DFT (r2SCAN) predicts that an O atom (bonded to 1 In, 1 Ga and 1 Zn; to 1 In, 2 Ga and 1 Zn without the defect; 3.97 Å from the defect) at interstitial H (charge -1; as a hydroxyl; nearest metals Ga at 2.4 Å, Zn at 2.5 Å, Zn at 2.6 Å, Ga at 2.8 Å and Ga at 3.0 Å) in amorphous In-Ga-Zn oxide (In:Ga:Zn = 1:1:4) (remark: not checked against measurements; a learned potential made the glass; it may ionize in a larger cell; metals trap two of the electrons, and in HSE06 such forms are almost never as stable as charge +1; without the cell's charged background, about 0.2 eV higher per unit of positive charge; with the core hole its sign may differ) has an initial-state ΔBE(O 1s) vs. the O mean in the defect-free film of 0.17 eV and an O 1s binding energy shift without final-state effects, relative to the same atom in the absence of the defect of -0.09 eV. B3LYP-D4/C-PCM predicts that the second transition state in the aqueous cleavage of the Si-O bond of Si(OSiH3)2(CH3)-OSiH3 (a cluster model of a low-k organosilicate) by HF with acetic acid (3 further explicit waters, etchant at 1 mol/L, its parts already together, associative path; at this point: H transfer) has a Si(central)–O(leaving) bond length of 1.890 angstrom and an imaginary frequency magnitude of 537 1/cm. DFT (r2SCAN) gives an extra O atom in amorphous Ta4N (in one cell, at the most stable site, with nearby atoms Ta 2.11, Ta 2.12, Ta 2.14, Ta 2.16, Ta 2.20 Å away, without zero-point energy) (remark: not checked against measurements; a learned potential made the glass) an absorption energy per atom at the most stable site relative to triplet-state O2 gas of -4.34 eV. ωB97X-D3(BJ) gives the transition state of the gas-phase ligand exchange MoO2(acac)2 + Si2H6 → MoH(O)2(acac) + CH3C(O)CHC(CH3)OSiH2SiH3 (singlet path; acac: acetylacetonate) an imaginary frequency magnitude of 94 1/cm, a bond length d_Mo–Si of the additional bond between the two reacting species of 3.21 angstrom, a MBO of the extra Mo–Si bond between the two reactants of 0.23 and a net charge of the first reactant fragment from Hirshfeld population analysis of 0.13 e. r2SCAN+rVV10 predicts that HfO2 + 6.25 at.% Ce (cation basis), orthorhombic Pbca, antipolar (polar-phase (001) in-plane lattice, ε_∥ = -2%, this phase in its lowest-energy epitaxial orientation, single quasirandom Hf30Ce2O64 supercell) (remark: not checked against measurements) has an energy relative to the polar orthorhombic Pca2_1 film of -45.2 meV per formula unit. rev-vdW-DF2//r2SCAN+rVV10 gives the reaction O-H* + HfCp(NMe2)3 → O-Hf(C5H5)(NMe2)2* + HNMe2 (HfCp(NMe2)3 = (cyclopentadienyl)tris(dimethylamido)hafnium) at a full inhibitor layer of CF3COOH (bound by CF3COOH + OH* → C2O2F3* + H2O; 4.2 per nm²) on OH-terminated amorphous HfO2 (6.7 OH nm⁻²) (lateral cell area: 1.19 nm²) (remark: not checked against measurements; an unconfirmed saddle; one patch of a glass that a learned potential made) an apparent barrier (transition state vs. separated reactants) of 0.98 eV, an activation energy from the adsorbed state of 1.53 eV and a transition-state destabilization by the inhibitor (positive if raised), inhibited minus uninhibited surface at their respective best sites of 2.38 eV. CCSD(T)//ωB97X-D3(BJ) predicts that the gas-phase dissociative electron attachment e⁻ + SiHFCl → SiHF + Cl⁻ (remark: not checked against measurements) has an E_th (thermochemical, 0 K) of -0.20 eV. r2SCAN with HSE06 band edges predicts that a F-for-As substitution in cubic BAs has a zero-phonon line energy E_ZPL for capture of a hole by the defect with charge -1 of 1.13 eV, a Franck-Condon shift d_FC for capture of a hole by a center of charge -1 of 0.09 eV, an average vibrational quantum for hole capture by a center of charge -1 of 64 meV, a Huang–Rhys factor S (lower bound, hole capture, q = -1) of 1.4, a classical activation energy for non-radiative capture of a hole by the defect with charge -1 of 3.14 eV and a FWHM at 300 K of the luminescence from hole capture by a centre of charge -1 of 0.19 eV. r2SCAN+rVV10 predicts that NiAl (110) surface, bare before adsorption, with 26.0 × 10¹⁴ H atoms/cm² adsorbed (lateral cell area of 0.92 nm²) (remark: a rebuilt layer, which a real surface needn't reach) has a broken backbonds per supercell of 12. LAK on r2SCAN geometries predicts that a Ga atom (bonded to 4 O; 3.43 Å from the defect) at an O vacancy holding one H (charge +1; as H on metal; the missing O was bonded to 3 In and 1 Ga; nearest metals In at 2.1 Å, In at 2.4 Å, In at 2.5 Å, Ga at 3.2 Å and Ga at 3.4 Å) in amorphous In-Ga mixed oxide with a molar In-to-Ga ratio of 3:1 (remark: such values missed their lab check; a learned potential made the glass; includes a lasting rearrangement of the glass) has a C_Q(⁷¹Ga) of 16.0 MHz. PBEsol ΔSCF on HSE06+D3(BJ) geometries gives an O atom (bonded to 1 H at 0.97 Å and 1 Hf at 1.93 Å with an angle of 124°; 1.4 Å into the amorphous HfO2 from the interface) in a stack of a-HfO2 on monolayer WS2 (remark: atoms' shifts narrowly missed their lab check; one small model of the interface) an E_B − ⟨E_B⟩ for O 1s (average taken inside the amorphous HfO2) of 0.03 eV, an initial-state shift ΔE_B of the O 1s level relative to its mean in the interior of the amorphous HfO2 of -0.54 eV and a final-state term of ΔE_B(O 1s) relative to the mean line inside the a-HfO2 of 0.57 eV. binary-encounter-Bethe (BEB) theory on Hartree-Fock orbitals with an ωB97M-V threshold gives gaseous HfCp2Me (name: bis(cyclopentadienyl)(methyl)hafnium) (remark: not checked against measurements; Hartree-Fock's electronic state may differ from DFT's) a maximum of the total ionization cross section σ_ion(E) for electron collisions of 29.7 Å² and an electron energy at the peak of the ionisation cross section of 70 eV. r2SCAN-D4//PBE0-D3(BJ) predicts that the gas-phase reaction Zn(OtBu)2 → Zn(OtBu) + OtBu (remark: not checked against measurements) has a bond dissociation enthalpy at 298 K of 340.1 kJ/mol. r2SCAN+rVV10 gives polar orthorhombic (Pca21) ZrO2 with Y on 6.25% of the cation sites, compensating vacancies on 1.56% of the O sites and uncompensated vacancies on 1.56% of the O sites (stress-free, one quasi-random Zr30Y2O62 cell, uniform polarization reversal with the polar and spacer layers swapping roles) (remark: this method missed its lab check; real films switch at far lower fields) an intrinsic coercive field from max. dE/dP along the path, forward switching of 7.1 MV/cm and an E_c,int from the path's maximum slope, backward direction of 6.8 MV/cm. r2SCAN+rVV10//rev-vdW-DF2 predicts that the reaction SiH3I* → SiH3* + I* on Co/Si-terminated CoSi(100) (remark: the same calculation in rev-vdW-DF2 missed its lab check; it probably has a faster way to split; the slab's lower magnetic state isn't used) has an intrinsic activation energy of the surface step, from the adsorbed reactant of 0.31 eV and a transition-state energy relative to the gas-phase reactant of -1.95 eV. ωB97X-D3(BJ) gives gaseous CuCl(NH3)⁺ (doublet, cation of: amminechlorocopper) a stockholder (Hirshfeld) charge on Cu of 0.65 e, a stockholder (Hirshfeld) charge on Cl of 0.00 e, a Hirshfeld partial charge of the ammonia ligand of 0.34 e, a spin population (Hirshfeld) of the copper atom of 0.44, a spin population (Hirshfeld) of the chlorine atom of 0.54 and a Hirshfeld spin population of the ammine ligand of 0.01. hybrid DFT (HSE06) predicts that one extra H2O molecule (intact or dissociated into two OH groups) in amorphous In-Ga-Zn-O (In:Ga:Zn = 5:1:6) (at a site beside a void where it rests at charge 0 as two hydroxyls, with O bonded to Zn at 2.09 Å, In at 2.27 Å, In at 2.30 Å, and O bonded to Zn at 1.96 Å, Zn at 2.05 Å, Zn at 2.23 Å, Fermi level at the conduction band minimum, against water vapour) (remark: a learned potential made the glass; not checked against measurements, and a related check on crystals missed; without dispersion; one site in one model; includes a lasting rearrangement of the glass) has an E_form, charge state 0 of -0.48 eV. RPBE//rev-vdW-DF2 predicts that the reaction Al(CH3)2(Cp)* → Al(CH3)2* + (Cp)* on Al-terminated Al3Ti(110) (remark: a reactant or product has no intact minimum) has a transition-state energy relative to the gas-phase reactant of 0.63 eV. hybrid DFT (HSE06) gives a Zn-for-Cu substitution in cuprite (Cu2O) (most stable configuration of each charge state) (remark: one charge would lose its carrier to a band; not checked against measurements) a (0/−) charge transition level above the VBM of 2.00 eV, a d(E_T − E_V)/dp, 0/-1 level of 7 meV/GPa and a linear pressure coefficient of E_CBM − ε(0/-1) of 17 meV/GPa. ωB97M-V//ωB97X-D3(BJ) gives the gas-phase dissociation PH2(OMe)⁺ → PH2⁺ + OCH3 (remark: not checked against measurements) a reaction energy for dissociation at 0 K of 4.15 eV. DFT (r2SCAN) gives Lu-substituted wurtzite GaN (8.33% cation-site substitution) ((0001) film, -1% epitaxial strain, one Ga44Lu4N48 SQS supercell) (remark: not checked against measurements) an ε_⊥(0) relative to c at fixed strain of 9.64 and a static relative permittivity ε_r along c at constant strain of 10.99. CCSD(T)//ωB97X-D3(BJ) gives the electron-induced dipolar dissociation of gaseous CH2ClI into I⁻ and CH2Cl⁺ (remark: not checked against measurements) an E_th (thermochemical, 0 K) of 7.83 eV. LAK on r2SCAN geometries predicts that an O atom (bonded to 4 Ga; to 3 Ga without the defect; 3.49 Å from the defect) at an O vacancy holding one H (charge -1; as H on metal; the missing O was bonded to 3 Ga; nearest metals Ga at 1.3 Å, Ga at 1.6 Å, Ga at 2.6 Å, Ga at 3.5 Å and Ga at 3.5 Å) in amorphous Ga2O3 (remark: such values missed their lab check; a learned potential made the glass; metals trap two of the electrons, and in HSE06 such forms are almost never as stable as charge +1) has a ¹⁷O quadrupole coupling C_Q (eQV_zz/h) of 2.44 MHz. rev-vdW-DF2 predicts that CHC adlayer/TiSi(210) (Si-terminated, b < c < a) (simulation cell of 0.97 nm² in the surface plane) (remark: the surface itself rearranges; at best metastable in rev-vdW-DF2; lies above a mixture of thinner and denser layers in rev-vdW-DF2) has an eΦ at an adsorbate coverage of 8.2 per nm² of 3.98 eV and an adsorbate Bader charge, averaged over the adlayer, at 8.2 adsorbates/nm² of -1.85 e.